Calculated properties

Formula	Symmetry	System	Theory	Contribution of {0001} to the surface area of the equilibrium crystal shape (ECS) [%]
LaGd3	P6_3/mmc, hexagonal	-	r2SCAN+rVV10	15
NaSbTeO6	P-31c, trigonal	face: (0 0 1)	DFT (r2SCAN)	44
lanthanum monoiodide	P6_3/mmc, hexagonal	face: (0 0 1)	r2SCAN+rVV10	12
Li2B3C3	P6_3/mcm, hexagonal	face: (0 0 1)	DFT (r2SCAN)	41